Calculated properties

rhombohedral LaAlO3 (space group R-3c), vacancy of La next to a vacancy of O, in its lowest form at each charge; HSE06 (remark: rough, as the host's stress is far from linear; the supercell may bias an open shell's anisotropy; depends on the cell's size; it may have changed its form; a charge isn't stable at this strain; not checked against measurements); transition level above the valence band top at +1% strain under uniaxial stress along [100] in the most favourable orientation (+1/0) 0.544 eV
β-Ga2O3 (space group C2/m), Nb on Ga's site, octahedral Ga site, charge +2; HSE06; distance from Nb to O (the 2 nearest O) 1.89 Å; stretching force constant between Nb and O (the 2 nearest O) 15.7 eV/Å²; distance from Nb to O (the 3rd nearest O) 1.95 Å; stretching force constant between Nb and O (the 3rd nearest O) 9.8 eV/Å²; distance from Nb to O (the 4th nearest O) 2.01 Å; stretching force constant between Nb and O (the 4th nearest O) 6.9 eV/Å²
wurtzite Ga₀.₇₅Sc₀.₂₅N doped with 8.33% In on the cation sites, zero stress, one Ga₃₂Sc₁₂In₄N₄₈ special quasirandom structure (SQS); r²SCAN+rVV10 (remark: not checked against measurements); static permittivity perpendicular to c (at fixed strain) 10.57; static permittivity along c (at fixed strain) 12.71
reaction of HCl with Si(OH)₄ in water to give H₂O and SiCl(OH)₃, 1 mol dm⁻³ in pure water, undissociated forms, no explicit solvent; DLPNO-CCSD(T)/CBS//B3LYP-D4 plus ωB97M-V/SMD solvation (remark: checked against only a few measurements); Gibbs energy of reaction at 25 °C 10.3 kJ/mol
β-Si₃N₄ (space group No. 176), Au_Si center, charge -2, spin 1/2, about C1 symmetry, nucleus: Si with 4 N at 1.65 to 1.75 Å, 3.17 Å from the atom with the most spin; PBEsol on HSE06 geometries; net spin on the atom (in its Voronoi cell) 0.007 electrons
gaseous AlMe2(NHtBu), name: (tert-butylamido)dimethylaluminium; ωB97M-V//ωB97X-D3(BJ); N 2p share of the orbital emptied by vertical ionization 75 %; C 2p share of the orbital emptied by vertical ionization 12 %; Al 3p share of the orbital emptied by vertical ionization 7 %; root-mean-square radius of the orbital emptied by vertical ionization 1.5 Å
amorphous gallium-zinc oxide (1:5 Ga:Zn), Zn atom (neighbours O at 1.90, 1.93 and 2.00 Å; nearest metal Zn at 2.62 Å; 1.88 Å from the defect) at an O vacancy holding one H (charge 0; as H on metal; the missing O was bonded to 4 Zn; nearest metals Zn at 1.9 Å, Zn at 1.9 Å, Zn at 1.9 Å, Zn at 2.7 Å and Zn at 2.9 Å); HSE06 on r²SCAN geometries (remark: not checked against measurements; a learned potential made the glass; it may ionize in a larger cell; the isotropic part lacks core polarization; this form is never the stable one in HSE06); isotropic ⁶⁷Zn hyperfine coupling 237 MHz; principal ⁶⁷Zn hyperfine value (smallest in size) 224 MHz; principal ⁶⁷Zn hyperfine value (middle in size) 228 MHz; principal ⁶⁷Zn hyperfine value (largest in size) 259 MHz
CH₂C(O)CHCO* → CH₂C(CH)O* + CO* on Ni(111); RPBE//rev-vdW-DF2; activation barrier from the adsorbed reactant 0.52 eV
bixbyite In₂O₃ (space group No. 206), Br_O center, charge +1, atom: O with 4 In at 2.07 to 2.24 Å, 4.4 Å from the defect; r²SCAN ΔSCF (remark: such values missed their lab check); core-level O 1s binding-energy shift (relative to the perfect crystal) 0.68 eV; initial-state part of the O 1s shift (relative to the perfect crystal) 0.61 eV; final-state (screening) part of the O 1s shift (relative to the perfect crystal) 0.07 eV
an As dangling bond (backed by one As, one Ga and one In) with added H near the interface of Al2O3 on As-terminated In0.5Ga0.5As(001), 0.9 Å into the In0.5Ga0.5As from interface 1, the upper As-terminated (001) face of In0.5Ga0.5As against Al2O3; HISS (remark: one site in one model; shallow levels aren't counted; a lower structure may be missing; includes a wider rearrangement of the stack; the defect moves or rebonds away from this site); stable charge with the Fermi level at the VBM of In0.5Ga0.5As 0.00 e; stable charge with the Fermi level at the CBM of In0.5Ga0.5As -2 e
monoclinic ordered Hf₀.₅Zr₀.₅O₂ (space group No. 7), Pt_Hf center, net spin moment: 1 μB for charge -5, 0 μB for charge -6; DD-r²SCAN (remark: it has rearranged away from the named sites; one charge is never the lowest (negative U); an unsure charge correction; such barriers missed their lab check, and real ones can be far lower); classical capture barrier from the configuration-coordinate curves (electron capture at charge -5) 0.09 eV; Marcus capture barrier (electron capture at charge -5) 0.09 eV
amorphous indium gallium zinc oxide with an atomic ratio of In:Ga:Zn = 2:1:3, O atom (neighbours Ga at 1.78 Å (which has 3 O), Zn at 2.08 Å (4 O), In at 2.15 Å (5 O); 3.0 Å from the defect) at an O vacancy (charge +1; the missing O was bonded to 2 In, 1 Ga and 1 Zn; nearest metals In at 2.4 Å, In at 2.4 Å, Zn at 2.5 Å, Ga at 2.7 Å and Ga at 3.2 Å); r²SCAN (remark: not checked against measurements; a learned potential made the glass; it may ionize in a larger cell; this form is never the stable one in HSE06); isotropic ¹⁷O hyperfine coupling -40.8 MHz; principal ¹⁷O hyperfine value (smallest in size) -28.2 MHz; principal ¹⁷O hyperfine value (middle in size) -28.9 MHz; principal ¹⁷O hyperfine value (largest in size) -65.3 MHz
gaseous Ti(OMe)4(NMe3); PBE0-D3(BJ); dipole moment 1.28 D; HOMO energy -7.12 eV; computed HOMO-LUMO gap 6.28 eV; zero-point energy 761.5 kJ/mol; standard entropy at 298 K 622 J/(mol K); harmonic wavenumber of the strongest infrared band 1147 cm-1
isolated slab with 4 metal-atom layers built from bulk non-polar Pbcn ZrO₂ in the (110) orientation, planes indexed using lattice constants 5.0, 5.6, 5.2 Å, after adsorption of 3 H₂O on each face of the 39 Å² cell; r²SCAN+rVV10 (remark: not checked against measurements; the Pbcn crystal isn't quite a minimum; it may have no barrier to the lower form; only metastable); mean bond length of OH bound to 2 cations (at the surface) 2.18 Å; mean Bader charge of OH bound to 2 cations (at the surface) -0.70 e; mean bond length of OH bound to 3 cations (at the surface) 2.32 Å; mean Bader charge of OH bound to 3 cations (at the surface) -0.72 e; mean Bader charge of H2O bound to no cations (at the surface) 0.00 e
zinc blende InP, Ca_In center, in the q = -1 charge state; r²SCAN; displacement of Ca from the lattice site 0.00 Å
a-SiO₂ (4.1 OH/nm²), Si atom (in C4H10OSi; bonded to O and C, and to 2 O of the surface) of the adsorbed product of the step O-H* + O-Si(nPr)(OMe)2* → (O)2Si(nPr)(OMe)* + MeOH (earlier: Si(nPr)(OMe)3 binds at O-H and loses OMe as MeOH), θ = 0.69 nm⁻²; r²SCAN+rVV10 (remark: one small patch, and a learned potential made the glass; the surface is metastable, as it has a lower form; the product may have lower forms); bond length Si-O 1.63 Å; bond length Si-C 1.84 Å; shortest bond length Si-O (to the surface) 1.63 Å; longest bond length Si-O (to the surface) 1.67 Å; height above the adsorbate-free surface's top heavy atom 0.5 Å